Calculated properties

| compound | theory | remark | result |
|---|---|---|---|
| Rh (110)/Cs2PtC2 (10-10) | r²SCAN+rVV10 | this method failed a lab check: work of separation | separation work 0.54 J/m² |
| P42/nmc Nb4O5(100) on F-43m GaAs(110) | r²SCAN+rVV10 with HSE06 band edges | this method failed a lab check: a barrier's change between two metals on one substrate | Schottky barrier height for electrons 0.81 eV; Schottky barrier height for holes 0.49 eV |
| LiI (111) covered by WS2 (0001) | r²SCAN+rVV10 with HSE06 band edges | - | band offset VBM(WS2) − VBM(LiI) -0.11 eV; band offset CBM(WS2) − CBM(LiI) -3.57 eV |
| GaN–amorphous Dy0.7Y0.3O1.5 interface | dielectric-dependent PBE0 | a learned potential made the glass; 4f levels left out | calculated Eg of the dielectric 5.404 eV |
| YIn3/diamond (100) Schottky contact | DFT-r2SCAN | - | interface energy 4.27 J/m² |
| hexagonal GaN (10-10)/SrCu2O2 (100) | r²SCAN+rVV10 | - | separation work 1.49 J/m²; shortest nearest-neighbor distance across the interface 1.85 angstrom; interfacial dipole energy 1.25 eV |
| Sn/GaP (110) Schottky contact | DFT-r2SCAN | - | interface energy 0.60 J/m² |
| AlAs (110) covered by InP (110) | r²SCAN+rVV10 with HSE06 band edges | this method missed its lab check | band offset CBM(InP) − CBM(AlAs) -0.38 eV |
| CuMnAs (001)/BaO2 (001) | r²SCAN+rVV10 with HSE06 band edges | this method failed a lab check: a barrier's change between two metals on one substrate | Schottky barrier height for electrons 3.12 eV; Schottky barrier height for holes 0.74 eV |
| In0.4375Ga0.5625As0.5625Sb0.4375/Al0.9375In0.0625Sb interface, (001) orientation, at the in-plane lattice constant of GaSb | HSE06 + spin-orbit coupling | - | band offset CBM(In0.0625Al0.9375Sb) − CBM(In0.4375Ga0.5625As0.5625Sb0.4375) 1.024 eV; band offset VBM(In0.4375Ga0.5625As0.5625Sb0.4375) − VBM(In0.0625Al0.9375Sb) 0.131 eV; calculated bandgap of In0.4375Ga0.5625As0.5625Sb0.4375 0.247 eV; calculated bandgap of Al0.9375In0.0625Sb 1.402 eV |
| Hf5Ga3/CdZnTe2 (001) Schottky contact | r²SCAN with HSE06 band edges | this method failed its lab check | Schottky barrier height for electrons 1.06 eV; Schottky barrier height for holes 0.41 eV |
| IrO2 (100)/SiC (110) [F-43m] | r²SCAN+rVV10 | this method failed a lab check: work of separation | separation work 6.38 J/m² |
| BaSi/4H-SiC (0001) Schottky contact | DFT-r2SCAN | - | interface energy 1.76 J/m² |
| TaSi2/Si (110) Schottky contact, with segregated Cl | r²SCAN with HSE06 band edges | this method failed its lab check | Schottky barrier height for electrons 0.33 eV; Schottky barrier height for holes 0.79 eV |
| Pbcn W2C(010) on P-6m2 WC(11-20) | r²SCAN+rVV10 | - | separation work 5.82 J/m²; shortest nearest-neighbor distance across the interface 2.07 angstrom; contact potential across the interface -0.06 eV |
| two-layer Pd3Pb2Te2 slab | r²SCAN+rVV10 | - | interfacial work of separation 0.568 J/m²; tangential stiffness 30.6 GPa/nm; interlayer gap between outermost atomic planes 2.279 angstrom |